First-principles data

formula & space group & theory & Sommerfeld coefficient γ [mJ/(mol K²)] \\
\hline
BaCuSi & P-6m2 & PBEsol with the coupling to phonons & 9.30 \\